DFT results

| formula | symmetry | case | theory | remark | result |
|---|---|---|---|---|---|
| SrIn5 | F-43m | neutral In interstitial, 24-atom cell | HSE | - | density of electronic states g(E) within roughly 0.4 eV on either side of the Fermi level 0.415 states/eV per atom |
| Ga2Al6N7P | P3m1, #156 | substitutional Pb on the Al site (site 6 of 6), substituted fraction x = 1/18 | optPBE-vdW | doubtful: it includes the strain energy of another functional's geometry | substitutional energy 5.05 eV |
| InCrO3 | R-3, #148 | neutral H interstitial defect, 40-atom cell, μ_i = μ_i(pure element) | SCAN+rVV10 | doubtful: it includes the strain energy of another functional's geometry | ΔE_f 1.98 eV |
| Zn4SiGe3O12 | Cm | - | MACE-MPA-0 (machine-learned potential) | doubtful: it relaxed to a cell whose proportions differ from the given one's by over 8% | mean atomic volume 14.5 Å^3/atom |
| TaCo4Ag | F-43m | neutral Co vacancy, 24-atom cell | GGA-PBEsol | - | density of electronic states g(E) within roughly 0.4 eV on either side of the Fermi level 1.218 states/eV per atom; DOS spin polarization near E_F -45.88 %; total spin magnetic moment of the cell 13.2 μ_B; maximum local spin moment 1.059 μ_B |
| V7Co | I4/mmm, #139 | - | GGA-PBEsol | - | density of electronic states g(E) within roughly 0.2 eV on either side of the Fermi level 0.880 states/eV per atom; isotropic shear modulus μ (Hill approximation) 70.27 GPa; Hill Young's modulus E_H 189.8 GPa; C11 296.4 GPa; C12 191.5 GPa; C13 146.0 GPa |
| CsNa2YBr6 | R3, #146 | - | HSE | - | unit cell dimension a 7.662 Å; length of lattice vector c 21.14 Å |
| AgCu5 | Cmmm, #65 | - | HSE | - | density of electronic states g(E) within roughly 0.2 eV on either side of the Fermi level 0.241 states/eV per atom |
| β-Si3N4 | - | substitutional Rh on the Si site, substituted fraction x = 1/18 | LDA | - | total spin magnetic moment of the cell 1 μ_B; maximum local spin moment 0.348 μ_B |
| Fe5O8 | C2/m | (100) surface, 4.8 Å film | HSE12s | - | magnetic moment 1.08 μB per atom |
| Zr2VN3 | Immm | (010) surface, 4.5 Å film | LDA | doubtful: it includes the strain energy of another functional's geometry | surface formation energy 1.68 J/m² |
| CrPd4Au4 | I4/mmm | - | AM05 | not the ground state | magnetic moment 0.41 μB per atom |
| Ga3Al2P3Sb2 | R3m | - | optB88-vdW | - | density of electronic states g(E) within roughly 0.4 eV on either side of the Fermi level 0.047 states/eV per atom |
| AuAg8 | - | (110) film, about 12 Å thick ({100} on the underlying cubic axes), with Cu for the outermost Ag | vdW-DF2 | - | WF 4.74 eV |
| L21 HfNi2Sn | - | substitutional Nb on the Hf site, substituted fraction x = 1/8 | HSE | doubtful: it includes the strain energy of another functional's geometry | substitutional energy 1.04 eV |
| SnSiGe2 | P3m1 | Bi substituting for Ge (site 2 of 8), 1 in 24 | LDA | doubtful: it includes the strain energy of another functional's geometry | substitutional energy 1.14 eV |
| La3HfBi5 | P63/mcm | Nb substituting for Hf, 1 in 4 | GGA-PBEsol | doubtful | density of electronic states g(E) within roughly 0.4 eV on either side of the Fermi level 0.378 states/eV per atom |
| PdNi3(010) | C2/m, #12 | thickness t = 6.4 Å | GGA-PBEsol | - | mean nearest-neighbour distance 2.408 Å; separation of the film's two opposite outermost atomic planes 5.254 Å; smallest interatomic separation 2.360 Å |
| Mg3Pt12Au | P4/mmm, #123 | substitutional Li on the Mg site (site 1 of 2), substituted fraction x = 1/6 | r²SCAN | - | unit cell dimension a 3.938 Å; length of lattice vector c 15.71 Å; average of the 12 shortest interatomic distances from the doping site 2.755 Å; volumetric strain based on volume per atom -0.649 % |
| Rh5Ge2Si(100) | Pbam, #55 | thickness t = 8.1 Å | r2SCAN+D3(BJ) | - | WF 4.49 eV |
| Li3PS3O | Cm, #8 | - | GGA-PBEsol | - | formation energy per atom -1.30 eV/atom |
| Pd2AuZn6(10-10) | P-62m, #189 | thickness t = 12.7 Å | GGA-PBEsol | - | surface formation energy 1.31 J/m² |
| chalcopyrite ZnGeP2 | I-42d, #122 | substitutional Nb on the Ge site, substituted fraction x = 1/8 | r2SCAN+rVV10 | - | substitutional energy 0.57 eV |
| Mo3S2Se4 | - | 2D slab | HSE | doubtful | VBM depth below vacuum 5.67 eV |